Calculated properties

| formula | space group | case | functional | remark | result |
|---|---|---|---|---|---|
| 2H-MoS2 | P63/mmc | C on S's site, 2H polytype, at the measured lattice, charge -2, atom: Mo with 1 C at 2.02 Å and 5 S at 2.42 Å, 2.0 Å from the defect | PBEsol ΔSCF on r²SCAN geometries | such values missed their lab check, which had only other elements | Mo 3d core-level shift (CLS) referenced to the ideal bulk crystal -1.03 eV |
| OH-covered SiO<sub>2</sub> (101) surface (α-cristobalite model) with 4.9 (Si-O)3Si-OH groups per nm² | - | etch step (*O)2SiF2 + HF(g) + HF(g) → (*O)SiF3 + *OH + HF(g) (HF breaking the Si-O back bond, with a second HF as the proton's relay; once the site has reacted with 1 HF), A = 1.63 nm² per surface cell | transition-state theory on r²SCAN+rVV10 | this method missed its lab check on barriers; a higher saddle may lie on the way | log10 of the kinetic constant in s⁻¹ for the adsorbed molecule passing over the barrier at 25 °C -10.8; log10 of the kinetic constant in s⁻¹ for the adsorbed molecule passing over the barrier at 250 °C -1.3; log10 of the kinetic constant in s⁻¹ for the adsorbed molecule passing over the barrier at 600 °C 3.8 |
| 6-atom In cluster on H-covered Si(100)-(2×1), each dimer atom bearing one H | - | no chemical reaction with the support | rev-vdW-DF2 | the same calculation in r2SCAN+rVV10 missed its lab check; a larger cell may hold a lower, longer shape; rests on an intact structure that is metastable against reacting with the surface; the flat form isn't level | energy of the heaped or upright form less the flat-lying form -0.81 eV |
| clean (110) facet of W | - | reaction Mo(NtBu)2(NMe2)2 → Mo(NtBu)(NMe2)2* + NtBu* (Mo(NtBu)2(NMe2)2 = bis(tert-butylimido)bis(dimethylamido)molybdenum) at a full inhibitor layer of butanethiol (bound by BuSH → C4H9* + S* + ½ H2; 2.7 per nm²), A = 1.48 nm², P = 10 Pa | transition-state theory on r²SCAN+rVV10 | not checked against measurements; from a constrained structure, not a true saddle; the inhibitors move aside, over an unknown barrier; the product can fall back, so it assumes a further step that takes 1 s; with estimated vibrations | lg(r<sub>net</sub> / s⁻¹) per site, competing pathways excluded, T = 150 °C -31.8; lg(r<sub>net</sub> / s⁻¹) per site, competing pathways excluded, T = 250 °C -29.5; lg(r<sub>net</sub> / s⁻¹) per site, competing pathways excluded, T = 350 °C -27.9 |
| the reaction MoOCl4* + H* → MoOCl3* + HCl* on Si-terminated Mo5Si3(110) | - | - | harmonic transition-state theory on RPBE//rev-vdW-DF2 | - | log10(k<sub>f</sub>/s⁻¹) at 200 °C, per site at unit coverages -6.5; log10(k<sub>f</sub>/s⁻¹) at 300 °C, per site at unit coverages -2.9; log10(k<sub>f</sub>/s⁻¹) at 400 °C, per site at unit coverages -0.3 |
| gaseous SH(OMe)⁻ | - | doublet, anion of: hydrido(methoxo)sulfur | ωB97X-D3(BJ) | - | Hirshfeld charge on S -0.47 e; Hirshfeld charge of the monatomic H ligand on the S center 0.00 e; charge on the MeO ligand from Hirshfeld population analysis -0.53 e; Hirshfeld spin population ρ<sub>spin</sub>(S) 0.53; net Hirshfeld spin population at the lone H ligand of the central S 0.01; sum of Hirshfeld atomic spin populations over the methoxo ligand 0.46 |
| Ru(cymene)(tmm) adsorbed on Ru(0001) precovered with 5.0 H per nm² | - | 1.59 nm² cell, cymene: p-cymene, tmm: trimethylenemethane | rev-vdW-DF2 | the search may have missed a lower arrangement of the layer | shortest C-Ru distance (adsorbate C, surface Ru) 2.32 Å; shortest H-Ru distance (adsorbate H, surface Ru) 1.90 Å; longest Ru–C bond in the adsorbed species 2.32 Å; longest C-C bond length in the adsorbate 1.53 Å; d(C–H) in the adsorbate 1.15 Å |
| NiAl | Pm-3m | Hf on Al's site at the antiphase boundary on (112), with a shift of 1/2[11-1] | DFT-r2SCAN | - | Bader charge of Hf at the site nearest the fault plane 1.37 e; d<sub>NN</sub>(Hf), site closest to fault plane 2.533 Å; Bader charge of Hf far from the fault 1.49 e; nearest-neighbor distance of Hf far from the fault 2.537 Å; ΔV<sub>rel</sub> at a site remote from the fault plane 9.3 Å³ |
| bare, unpassivated amorphous InGaZnO<sub>4</sub> | - | F atom (bonded to Si, and to Ga of the surface) of intact adsorbed SiF4, at a coverage of 0.86/nm² | r²SCAN+rVV10 | one small patch, and a learned potential made the glass | interatomic distance between bonded F and Si atoms 1.72 Å; F–Ga(surf) bond length 2.10 Å; Δz above the uppermost heavy atom of the adsorbate-free surface -0.1 Å |
| Sb-doped InGaZnO<sub>4</sub> (R3m, 25% of Zn sites substituted, 3.1×10²¹ cm⁻³) | - | gallium and zinc occupying different crystal layers, neutral dopant superlattice, r2SCAN cell parameters of the undoped host, site symmetry m (C<sub>s</sub>), SOC excluded | HSE06 on r²SCAN geometries | not checked against measurements; the valence band edge is ill-defined | calculated average energy of the dopant-induced band in the gap above E<sub>v</sub> 1.69 eV; calculated E<sub>min</sub> − E<sub>VBM</sub> for the impurity band in the gap 0.88 eV; calculated upper edge of the dopant-induced band in the gap with respect to the valence-band maximum 1.95 eV; fractional occupancy f of the in-gap impurity band 100 %; degree of localisation on Sb of the impurity band in the gap 32 %; fraction of the in-gap impurity band localized on the nearest neighbors of Sb 50 % |
| bulk ZnO (P63mc) in which hydrogen occupies 6.25% of the oxygen positions (impurity density 2.6×10²¹ cm⁻³) | - | neutral dopants in a periodic supercell, lattice constants fixed at the undoped r2SCAN values, 3m site symmetry, without SOC | LAK on r²SCAN geometries | the same calculation in HSE06 missed its lab check; another form is close in energy, and other methods may prefer it | band-filling shift of the absorption edge for as many electrons in the rigid bands of the dopant-free host 1.965 eV; rigid-band electron optical effective mass of the undoped host at equal carrier density 0.579 m0; unscreened Drude plasma frequency of the pure host with equivalent rigid-band electron doping 2.51 eV |
| a-In–Ga–Zn–O with cation ratio In:Ga:Zn = 2:1:2 | - | O atom (neighbours In at 2.08 Å (which has 5 O), In at 2.11 Å (5 O), In at 2.11 Å (6 O)), pristine structure from quench run 2, 1 eV line broadening, absolute energy scale set by the measured peak of ZnO | r²SCAN with a full core hole | not checked against measurements; a learned potential made the glass | O K-edge XANES peak height (absolute cross section, peak 1 of 2) 1.04 Mb; O K-edge absorption cross section at the 2nd of 2 peaks 0.73 Mb |